compound	space group	system	functional	remark	work function φ [eV]
Ni6SnTe2	I4mm	(100) surface, 3.7 Å film	r²SCAN	-	4.5
Ti₂WCo₃Ge₃(010) surface	Amm2, orthorhombic	5.2 Å film	GGA-PBEsol	-	4.0
CaZnAl	-	(100) film, about 9 Å thick (on the ordered crystal's own axes), with In for the outermost Al	BEEF-vdW	-	3.9
Cu3BiS4	Pmn21	(010) surface, 13.0 Å film	BEEF-vdW	-	5.0
rubidium hyperoxide(010) surface	C2/c, monoclinic	6.8 Å film	r²SCAN	-	3.6
Mg₂RhAl₃(101̄0) surface	P6₃/mmc, hexagonal	13.6 Å film	r²SCAN	-	3.8
Sr₄ZnIn	-	(110) thin film, about 8 Å thick, with Ga for the outermost In	HSE12+SOC	-	2.8
PtAu2	P-3m1	(0001) surface, 14.1 Å film	LDA	-	5.5
Sc₃Co₂Pd(110) surface	P4/mmm, tetragonal	4.4 Å film	LDA	-	3.2
Mg₄Ag₅Zn(110) surface	P4/mmm, tetragonal	6.9 Å film	vdW-DF-cx	-	3.8
PdAgZn₂(110) surface	Fm3̄m, cubic	10.8 Å film	r²SCAN	-	4.6
ZrTaW₂C₄(100) surface	P2₁/m, monoclinic	11.9 Å film	r²SCAN+SOC	-	4.8
VPtGa(110) surface	I4mm, tetragonal	9.8 Å film	LDA	-	4.8
Rb₂LaOsO₆(110) surface	Fm3̄m, cubic	9.0 Å film	GGA-PBEsol	-	3.8
Zr₂TiCu	-	(110) thin film, about 11 Å thick	r²SCAN	-	3.9
Ba3SnCl2	-	(010) film, about 10 Å thick (on the ordered crystal's own axes)	v2-sregTM	-	2.3
Sr₂CuSi(112̄0) surface	R3m, rhombohedral	10.4 Å film	MS-B86bl	-	2.6
ScGa(100) surface	Cmcm, orthorhombic	15.8 Å film	OFR2	-	3.7
Ag5Ga4	I4/mmm	(110) surface, 14.0 Å film	GAM	doubtful: the cells may differ in a second way, such as a distortion that only some of them made, so their differences needn't come from the stated change	4.1
Ca₂AgIn(110) surface	Pmma, orthorhombic	9.1 Å film	GGA-PBEsol	-	3.1
NbTi5C6	C2/m	(010) surface, 9.2 Å film	r²SCAN	-	3.7
VW₂CN₂(112̄0) surface	P6̄m2, hexagonal	5.7 Å film	HSE	-	4.8
AgSbGa₂S₅	P3m1, trigonal	atomically thin sheet, 1 layer	r²SCAN+D3(BJ)	doubtful	3.9
Pd2InAl	P4/mmm	(110) surface, 17.3 Å film	HISS	doubtful	4.7